First-principles data

Compound & Space group & Case & Theory & Remark & Result \\
\hline
clean W(110) & - & reaction HBpin → C6H12BO2* + H* (by C-H scission; HBpin = pinacolborane), in-plane cell area 1.13 nm² & RPBE//r²SCAN+rVV10 & not checked against measurements & energy of the adsorbed products relative to the separated reactants -0.50 eV \\
a-InGaZnO$_{4}$ functionalized with OH at 6.9 groups/nm² & - & surface O atom (bonded to H and Ga, and to In of the adsorbate; donating an H bond to O; 0.2 Å below the adsorbate-free surface's top heavy atom) beside intact adsorbed InEt3, areal coverage of 0.86 per square nanometer & PBEsol ΔSCF on r²SCAN+rVV10 geometries & its lab check passed, but had no case like this; one small patch, and a learned potential made the glass; the surface is metastable, as it has a lower form & O 1s binding energy (referenced to the vacuum level of the adsorbate-free surface, calibrated to one measured line) 536.48 eV; O 1s binding energy shift relative to the substrate peak 1.84 eV \\
ScCl$_{3}$_ad on the Al$_{3}$Sc(111) facet terminated by both Al and Sc in the presence of 16.4 preadsorbed aluminum atoms per nm² & - & slab cell with a surface area of 1.16 nm² & rev-vdW-DF2 & this method missed its lab check on clean surfaces; the surface itself rearranges & adsorption energy E$_{ads}$ (negative = bound) -2.81 eV; E$_{ads}$ − E$_{ads}$(clean surface), positive if weaker 0.16 eV \\
gaseous WH4⁻ & - & quartet, anion of: tungsten tetrahydride & B2GP-PLYP-D3(BJ)//ωB97X-D3(BJ) & the doublet is spin-contaminated, so the true gap may differ much & electronic spin-state splitting E$_{doublet}$ − E$_{quartet}$ 0.32 eV \\
SiHN(CH$_{3}$)$_{2}$ adsorbate on PtSi(011) with Si termination, indexed with axes b < a < c & - & - & r²SCAN+rVV10//rev-vdW-DF2 & the same calculation in rev-vdW-DF2 missed its lab check & ΔE$_{form}$ (ref. CH$_{4}$(g), NH$_{3}$(g), SiH$_{4}$(g), H$_{2}$(g)) 0.08 eV \\
amorphous SiO$_{2}$ with 4.1×10¹⁴ OH/cm² & - & reaction O-H* + O-HfCl3* → (O)2HfCl2* + HCl (later ligand exchange; following O-H* + HfCl4 → O-HfCl3* + HCl; the grafted Hf is bonded to one O and one OH of the surface), in-plane supercell area 1.45 nm² & ωB97M-V//r²SCAN+rVV10 & not checked against measurements; one patch of a glass that a learned potential made & energy of reaction to the separated products 0.84 eV; ΔE$_{rxn}$ (adsorbed products, before desorption) 0.45 eV; ΔE$_{des}$ of the gaseous product 0.38 eV \\
cluster of 4 In atoms on Ru(0001) precovered with 0.25 ML of O at hcp sites in a (2×2) pattern & - & most stable configuration found, no reaction with the surface & PBEsol & the same calculation in r2SCAN+rVV10 missed its lab check & energy per atom to break the cluster up completely into isolated adatoms on the surface 0.11 eV; binding energy of one atom to the rest of the adsorbed cluster, relative to an isolated adatom (positive if bound) -0.01 eV; E$_{b}$/n relative to isolated gas-phase atoms (positive = bound) 3.21 eV; fragmentation energy, N → 2 + 2 atoms, both fragments adsorbed 0.01 eV \\
cleavage of adsorbed Si$_{3}$H$_{8}$ into adsorbed SiH$_{3}$SiHSiH$_{3}$ and one H adatom on the Si-terminated (021) face of TiSi$_{2}$ in the C49 structure (lattice constants ordered a < c < b) & - & - & harmonic transition-state theory on rev-vdW-DF2 & this method missed its lab check on barriers; an adsorbate has partly split; further bonds break past the saddle & log10 k$_{fwd}$ (s⁻¹) at 200 °C 12.2; log10 k$_{fwd}$ (s⁻¹) at 300 °C 12.2; log10 k$_{fwd}$ (s⁻¹) at 400 °C 12.2 \\
Ga-N cleavage by OH⁻(aq) in a model of GaN in alkali (cluster: [Ga(OH)$_{3}$-NH$_{2}$]⁻) & - & 1 M etchant, +3 explicit H2O, hydrolytic cleavage & PBE0-D3(BJ)/SMD//B3LYP-D4 & this method missed its lab check; continuum solvation is poor at so high a charge; includes the metal's uptake of water; the metal may hold too few waters & G$_{rel}$ of the reactant complex (RC) at 25 °C, with the infinitely separated reactants set to zero 11.7 kJ mol⁻¹; free energy change from the separate reactants to the Ga-N bond-breaking transition state at 25 °C 19.6 kJ mol⁻¹; Gibbs free energy of the product complex relative to the separated reactants at 25 °C -1.4 kJ mol⁻¹ \\
the gas-phase dissociative ionization e⁻ + RuO3F2 → RuO2F2⁺ + O + 2 e⁻ & - & - & r²SCAN-D4//ωB97X-D3(BJ) & not checked against measurements & reaction threshold energy from thermochemistry at 0 K 13.24 eV \\
an isolated pair of neutral Mg and Sc atoms & - & lowest electronic state found, relative to the separate atoms & scalar-relativistic LDA & not checked against measurements & interaction energy ΔE$_{int}$ at 1.6 Å 7.335 eV; interaction energy ΔE$_{int}$ at 1.8 Å 3.801 eV; interaction energy ΔE$_{int}$ at 2 Å 1.794 eV; interaction energy ΔE$_{int}$ at 2.2 Å 0.635 eV; interaction energy ΔE$_{int}$ at 2.4 Å 0.010 eV; interaction energy ΔE$_{int}$ at 2.6 Å -0.270 eV \\
amorphous oxide with a metal composition of In:Ga:Zn = 2:1:1 & - & In atom (bonded to 6 O; to 5 O without the defect; 2.56 Å from the defect) at interstitial H (charge +1; as a hydroxyl; nearest metals Zn at 2.5 Å, In at 2.6 Å, In at 2.7 Å, In at 2.9 Å and In at 3.2 Å) & HSE06 on r²SCAN geometries & such values missed their lab check, which had only other elements; a learned potential made the glass & ¹¹⁵In NMR quadrupolar coupling parameter C_Q 248 MHz \\
Ta((CH3)3CN)(N(CH3)2)3(NH2) adsorbed on N-terminated ε-TaN(10-11) & - & - & RPBE//rev-vdW-DF2 & the same calculation in rev-vdW-DF2 missed its lab check & E$_{form}$ using solid Ta and CH$_{4}$, NH$_{3}$ and H$_{2}$ gases as references 8.68 eV \\
clean TiO$_{2}$ anatase (101) & - & etch step PF3(g) → F (on 1 Ti) + PF2 (on 1 O and 1 Ti) (PF3 breaking its P-F bond), A$_{cell}$ = 1.16 nm² & RPBE//r²SCAN+rVV10 & not checked against measurements & E$_{a}$ (from the adsorbed state) 0.90 eV; transition-state energy relative to the separated reactants 1.03 eV; reverse activation energy 1.18 eV; effective barrier (largest energy rise from an earlier to a later state along the pathway) 1.03 eV \\
gas-phase reaction Ru(C2H5)Cp(CO)2 + SiH(OSiH3)3 → Ru(Si(OSiH3)3)Cp(CO)2 + C2H6 & - & second reactant: a molecular model of a hydride; surface modeled: silica & transition-state theory with Eckart tunneling on ωB97M-V//ωB97X-D3(BJ) & not checked against measurements; part of the path wasn't followed, so the barrier may be higher; a far lower saddle may exist & log10 per-collision reaction probability (HPL, 100 °C) -22.4; log10 per-collision reaction probability (HPL, 200 °C) -19.0; log10 per-collision reaction probability (HPL, 300 °C) -16.8; log10 per-collision reaction probability (HPL, 400 °C) -15.2 \\
the reaction Hf(Cp)* → Hf(cyclo[CCHCHCHCH])* + H* on Si-terminated HfSi(210) (axes b < c < a) & - & - & harmonic transition-state theory on optB88-vdW//rev-vdW-DF2 & the same calculation in rev-vdW-DF2 missed its lab check on barriers & log10 k$_{fwd}$ (s⁻¹) at 200 °C 3.3; log10 k$_{fwd}$ (s⁻¹) at 300 °C 4.9; log10 k$_{fwd}$ (s⁻¹) at 400 °C 6.0; log10 of the reverse rate constant in s⁻¹ at 300 °C, per site at unit coverages 8.1 \\
bare Cu(111) & - & Cl atom (in ClH2Si; bonded to Si) of the adsorbed product of the step SiH2Cl2 → SiH2Cl* + Cl*, coverage 1.14 per nm² & r²SCAN on r²SCAN+rVV10 geometries & the product may have lower forms & ground-state q$_{Bader}$(Cl) -0.74 e; Bader charge of Cl with the core hole (hole charge included) -0.08 e; Bader electrons gained by the adsorbate upon core-hole creation (overestimates the charge transfer) 0.65 \\
4H-type PbTiO$_{3}$ & - & fully optimized at 0 GPa & r²SCAN+rVV10 & not checked against measurements; functionals give different forms of the perovskite cell; functionals give different forms of the 4H hexagonal cell; the 4H hexagonal cell's phonons weren't tested & excess energy over the perovskite form 328.8 meV per formula unit \\
amorphous Ga2O3 & - & O atom (bonded to 3 Ga; 2.43 Å from the defect) at an O vacancy holding two H (charge +2; as one H on metal and a hydroxyl; the missing O was bonded to 3 Ga; nearest metals Ga at 1.8 Å, Ga at 1.9 Å, Ga at 2.4 Å, Ga at 3.1 Å and Ga at 3.5 Å) & HSE06 on r²SCAN geometries & such values missed their lab check; a learned potential made the glass & electric quadrupole coupling constant C_Q of the O-17 nucleus 6.59 MHz \\
HfSiO4 & I41/amd & Si on Hf's site, charge +1, spin 1/2, about C1 symmetry, nucleus: O with 1 Si at 1.63 Å and 2 Hf at 2.13 to 2.24 Å, 2.65 Å from the atom with the most spin & PBEsol on HSE06 geometries & a lower, rearranged state exists & isotropic hyperfine interaction with the oxygen-17 nucleus -2.58 MHz; ¹⁷O axial hyperfine parameter b with A∥ = a + 2b -6.67 MHz; ¹⁷O nuclear quadrupole coupling e²Qq/h -2.44 MHz; Voronoi atomic spin population ρ 0.041 electrons \\
gaseous WFCl2⁻ & - & quintet, anion of: dichlorofluorotungsten & ωB97X-D3(BJ) & a ground state's spin is unsure & harm. freq. (mode 1/6, ascending) 62 1/cm; harm. freq. (mode 2/6, ascending) 79 1/cm; harm. freq. (mode 3/6, ascending) 168 1/cm; harm. freq. (mode 4/6, ascending) 302 1/cm; harm. freq. (mode 5/6, ascending) 319 1/cm; harm. freq. (mode 6/6, ascending) 546 1/cm \\
the gas-phase ligand exchange Ti(CH3)Cl3 + SiH2Cl2 → TiCl4 + SiH2ClCH3 & - & - & transition-state theory with Eckart tunneling on CCSD(T)//ωB97X-D3(BJ) & not checked against measurements; its basis overbinds saddles with such heavy atoms, so the barrier is probably too low & log10 of the bimolecular rate constant in cm³/(molecule·s) at 100 °C (high-pressure limit) -32.3; log10 of the bimolecular rate constant in cm³/(molecule·s) at 200 °C (high-pressure limit) -28.9; log10 of the bimolecular rate constant in cm³/(molecule·s) at 300 °C (high-pressure limit) -26.7; log10 of the bimolecular rate constant in cm³/(molecule·s) at 400 °C (high-pressure limit) -25.0 \\
the gas-phase dissociative electron attachment e⁻ + SOF3 → SF3 + O⁻ & - & - & PBE0-D3(BJ)//ωB97X-D3(BJ) & not checked against measurements & reaction threshold energy from thermochemistry at 0 K 2.65 eV \\
gas-phase dissociation Mo(NtBu)Cl2⁻ → Mo(NtBu)Cl + Cl⁻ & - & - & ωB97M-V//ωB97X-D3(BJ) & not checked against measurements; a ground state's spin is unsure & reaction energy for dissociation at 0 K 2.24 eV \\
Re substitutional at the S site of freestanding single-layer 2H-MoS$_{2}$ & - & - & HSE06 & the spin is unsure; such sites, shapes and spins missed their lab check & overall spin moment when the charge is -1 4 μB \\
Si$_{0.5}$Ge$_{0.5}$(100)-(2×1) with the dangling bond of each dimer atom saturated by one Cl & - & reaction SiH4 → SiH3* + H* (opening one of the surface's Si-Ge bonds), in-plane cell area 1.22 nm² & r²SCAN+rVV10 & not checked against measurements; one random arrangement of the alloy & energy of the adsorbed products relative to the separated reactants 0.34 eV \\
the gas-phase dissociative ionization e⁻ + (CF3)2C=CH2 → CF3C(CF2)CH2⁺ + F + 2 e⁻ & - & parent molecule: hexafluoroisobutene & r²SCAN-D4//ωB97X-D3(BJ) & - & reaction threshold energy from thermochemistry at 0 K 12.86 eV \\
hydrogenated amorphous silicon carbon nitride (SiCN:H) with 21 at.% H (model composition Si$_{46}$N$_{32}$C$_{26}$H$_{28}$) & - & reaction Si-N + H2O → Si-OH + H-N of one molecule with one Si-N bond, at one 1.84 Å bond picked for a low transition state, with the attacked Si bonded to 1 N and 3 C, and the leaving N to 3 Si at angles of 84° and 132° to the bond, with the molecule beside it, before it reacts & r²SCAN+rVV10 & the glass is a bond-switching model & net Bader charge of the silicon atom under attack 2.76 e; AIM charge on the departing nitrogen atom -2.21 e; Bader charge on the O atom of the molecule -1.27 e; q$_{Bader}$(transferred H) 0.63 e \\
HfCl4 adsorbed on fluorinated hexagonal La2O3(0001), with 15.0 F per nm² & - & coverage 0.83 × 10¹⁴ cm⁻², molecular state & HSE06-D3//r²SCAN+rVV10 & not checked against measurements; one of several forms of this termination; the surface is metastable, as it has a lower form; a bond of the surface opens & adsorption energy (negative if bound) -2.11 eV \\
wurtzite gallium nitride & - & N$_{Ga}$, total spin moment of 1 μB in the -1 charge state and 2 μB in the -2 charge state & DD-r²SCAN & the spin is unsure; such values missed their lab check & FWHM at 0 K of the luminescence from hole capture by a centre of charge -2 0.43 eV \\
reactant complex of the gas-phase ligand exchange Pt(acac)2 + Al(CH3)3 → Pt(acac)(CH3) + Al(acac)(CH3)2 & - & singlet; acac: acetylacetonate & ωB97M-V//ωB97X-D3(BJ) & not checked against measurements & enthalpy change from the free reactants at 298 K -66.1 kJ mol⁻¹ \\
monolayer MoS$_{2}$ capped with amorphous SiO$_{2}$ & - & O atom (bonded to 2 Si at 1.62 to 1.63 Å with an angle of 133°; 7.9 Å into the amorphous SiO2 from the interface) in a stack & HSE06 on HSE06+D3(BJ) geometries & one small model of the interface & ground-state O partial charge from intrinsic atomic orbitals -0.92 e \\